{"compound": "Au6Ag2Ge", "space_group": "Cmmm", "system": "(010) surface, 14.1 Å film", "method": "hybrid DFT (HSE06)", "remark": "doubtful: it includes the strain energy of another functional's geometry", "surface energy per unit area [J/m^2]": 0.91}
{"compound": "Y3PS2 (11-20)", "space_group": "P-3m1, #164", "system": "7.8 Å thick film", "method": "DFT (r2SCAN)", "surface energy per unit area [J/m^2]": 1.34}
{"compound": "Y3AuZn2 (11-20)", "space_group": "P-3m1, #164", "system": "12.5 Å thick film", "method": "SevenNet-l3i5 (machine-learned potential)", "surface energy per unit area [J/m^2]": 0.67}
{"compound": "LiAuH2 (11-20)", "space_group": "R-3m, #166", "system": "7.8 Å thick film", "method": "PET-OMAD-S (machine-learned potential)", "surface energy per unit area [J/m^2]": 0.41}
{"compound": "TaMoN2 (11-20)", "space_group": "P-6m2, #187", "system": "5.7 Å thick film", "method": "PET-OMAD-S (machine-learned potential)", "surface energy per unit area [J/m^2]": 2.36}
{"compound": "VCo3 (111)", "space_group": "Pm-3m, #221", "system": "6.0 Å thick film", "method": "DFT (r2SCAN)", "remark": "doubtful", "surface energy per unit area [J/m^2]": 2.30}
{"compound": "Rb2CuCl2Br2", "space_group": "Cmce", "system": "(001) surface, 3.6 Å film", "method": "PET-OMat-S (machine-learned potential)", "surface energy per unit area [J/m^2]": 0.09}
{"compound": "TaMo7 (10-10)", "space_group": "R-3m, #166", "system": "5.1 Å thick film", "method": "HSE12s", "remark": "doubtful: it includes the strain energy of another functional's geometry", "surface energy per unit area [J/m^2]": 3.37}
{"compound": "orthorhombic PtSi (110)", "space_group": "Pnma, #62", "system": "9.1 Å thick film", "method": "MACE-MPA-0 (machine-learned potential)", "surface energy per unit area [J/m^2]": 1.44}
{"compound": "Co2ZrGe2 (100)", "space_group": "I4/mmm, #139", "system": "3.8 Å thick film", "method": "DFT (PBEsol)", "surface energy per unit area [J/m^2]": 2.04}
{"compound": "RhCo3Ni2 (11-20)", "space_group": "P3m1, #156", "system": "3.8 Å thick film", "method": "PBEsol+SOC", "surface energy per unit area [J/m^2]": 2.71}
{"compound": "Zn5SSe2Te2 (010)", "space_group": "Cm, #8", "system": "8.2 Å thick film", "method": "DFT (PBEsol)", "surface energy per unit area [J/m^2]": 0.35}
{"compound": "La3Cu (110)", "space_group": "P4/mmm, #123", "system": "12.8 Å thick film", "method": "SevenNet-l3i5 (machine-learned potential)", "surface energy per unit area [J/m^2]": 0.43}
{"compound": "Mg3IrAu2", "space_group": "P4/mmm", "system": "(110) surface, 6.6 Å film", "method": "PET-OMat-S (machine-learned potential)", "surface energy per unit area [J/m^2]": 1.13}
{"compound": "Pt5Ni (010)", "space_group": "Cmmm, #65", "system": "17.4 Å thick film", "method": "hybrid DFT (HSE06)", "remark": "doubtful: it includes the strain energy of another functional's geometry", "surface energy per unit area [J/m^2]": 1.63}
{"compound": "Sr2HfTe4 (010)", "space_group": "Pbam, #55", "system": "13.1 Å thick film", "method": "hybrid DFT (HSE06)", "surface energy per unit area [J/m^2]": 0.46}
{"compound": "CaLa2Pd (100)", "space_group": "Pnma, #62", "system": "11.1 Å thick film", "method": "r²SCAN+rVV10+SOC", "remark": "doubtful: it includes the strain energy of another functional's geometry", "surface energy per unit area [J/m^2]": 0.99}
{"compound": "FeCu8", "space_group": "I4/mmm", "system": "(100) surface, 7.6 Å film", "method": "DFT (r2SCAN)", "remark": "not the ground state", "surface energy per unit area [J/m^2]": 1.83}
{"compound": "Mn3Pt (311)", "space_group": "Pm-3m, #221", "system": "6.5 Å thick film", "method": "MACE-MPA-0 (machine-learned potential)", "surface energy per unit area [J/m^2]": 2.03}
{"compound": "Mg5Ga2", "space_group": "C2/c", "system": "(001) surface, 11.3 Å film", "method": "MACE-MPA-0 (machine-learned potential)", "surface energy per unit area [J/m^2]": 0.67}
{"compound": "KMgSbCl6 (11-20)", "space_group": "P312, #149", "system": "10.0 Å thick film", "method": "SCAN+rVV10", "remark": "doubtful: it includes the strain energy of another functional's geometry", "surface energy per unit area [J/m^2]": 0.25}
{"compound": "RuCo3", "space_group": "P-6m2", "system": "(11-20) surface, 5.1 Å film", "method": "optPBE-vdW", "remark": "doubtful: it includes the strain energy of another functional's geometry", "surface energy per unit area [J/m^2]": 2.72}
{"compound": "AgAl (0001)", "space_group": "P63/m, #176", "system": "9.4 Å thick film", "method": "hybrid DFT (HSE06)", "remark": "doubtful: it includes the strain energy of another functional's geometry", "surface energy per unit area [J/m^2]": 0.73}
{"compound": "AgHg2BSe4", "space_group": "I-4", "system": "(100) surface, 14.4 Å film", "method": "r²SCAN+D4", "remark": "doubtful: it includes the strain energy of another functional's geometry", "surface energy per unit area [J/m^2]": 0.53}